First-principles data

## Al3Ga2As3Sb2 in Imm2, No. 44
r2SCAN results
volume: 25.3 A^3/atom